Simulation summary

| crystal | symmetry | system | functional | remark | result |
|---|---|---|---|---|---|
| Al₂CoFe | P4/mmm | Al-site Ge (Ge_Al), 1 out of 16 | r2SCAN | - | density of states within about 0.4 eV of the Fermi level 0.612 states/eV per atom; spin polarisation near the Fermi level -25.99 %; net spin moment of the cell 1.609 μB; largest spin moment on one atom 1.151 μB |
| L12 Fe₃Ge | - | Ge-site Pd (Pd_Ge), 1 out of 8 | r²SCAN+rVV10 | - | density of states within about 0.4 eV of the Fermi level 0.526 states/eV per atom; spin polarisation near the Fermi level -17.03 %; largest spin moment on one atom 2.700 μB |
| CaMgSn₆ | P4/mmm | - | r²SCAN+SOC | - | density of states within about 0.4 eV of the Fermi level 0.431 states/eV per atom |
| Sc3CoAl5 | Amm2 | - | HSE06 | - | density of states within about 0.4 eV of the Fermi level 0.366 states/eV per atom |
| Al₂FeMnRh₂Ti₂ | P-4m2 | neutral Mn vacancy (V_Mn), 32-atom supercell | r2SCAN | - | density of states within about 0.4 eV of the Fermi level 0.357 states/eV per atom; spin polarisation near the Fermi level -41.38 %; net spin moment of the cell 4.332 μB; largest spin moment on one atom 3.469 μB |
| Ag₈Cu₄La | C2/m | Ag-site Pt (Pt_Ag) (14-fold site), 1 out of 16 | vdW-DF-C09 | - | density of states within about 0.4 eV of the Fermi level 0.343 states/eV per atom |
| Cu₄Nb₄Si₄Ta | I4/m | - | PBEsol | - | density of states within about 0.4 eV of the Fermi level 0.327 states/eV per atom |
| NiPt₂V | F222 | - | PBEsol | - | density of states within about 0.4 eV of the Fermi level 1.022 states/eV per atom |
| Ba2MoCrO6 | Fm-3m | - | GAM | doubtful | density of states within about 0.4 eV of the Fermi level 0.320 states/eV per atom; spin polarisation near the Fermi level -61.49 %; largest spin moment on one atom 2.752 μB |
| Cd₅InPd₂ | P3m1 | - | r2SCAN | - | density of states within about 0.4 eV of the Fermi level 0.299 states/eV per atom |
| Co3Si | P63/mmc | Mg substituting for Si, 1 in 6 | HSE06 | doubtful: the cells may be in different spin or electronic states, so their differences needn't come from the stated change | density of states within about 0.4 eV of the Fermi level 0.294 states/eV per atom |
| AlHf₂Ru₄Ti | Pmmm | - | PBEsol | - | density of states within about 0.4 eV of the Fermi level 0.366 states/eV per atom; shear modulus (Hill average) 107.1 GPa; Young's modulus (Hill average) 276.4 GPa; highest zone-centre vibration of the computed cell 305.4 cm⁻¹; energy of mixing from Hf3Ru4Al and Ti3Ru4Al in the Pmmm structure 18.51 meV/atom; Poisson's ratio (Hill average) 0.290 |
| Co₃Mo₄ | P6/mmm | - | LDA | - | density of states within about 0.4 eV of the Fermi level 1.068 states/eV per atom; shear modulus (Hill average) 131.5 GPa; Young's modulus (Hill average) 345.6 GPa; elastic constant C11 487.7 GPa; elastic constant C12 266.1 GPa; elastic constant C13 161.8 GPa |
| Ag₂AuBiCa₄ | R-3m | - | SOGGA | - | density of states within about 0.4 eV of the Fermi level 0.518 states/eV per atom |
| NbRh | P4/mmm | Rh-site Mo (Mo_Rh), 1 out of 16 | HSE06 | - | density of states within about 0.4 eV of the Fermi level 0.655 states/eV per atom |
| BiSbSc₈Te₆ | Fmm2 | - | AM05 | - | density of states within about 0.4 eV of the Fermi level 0.667 states/eV per atom |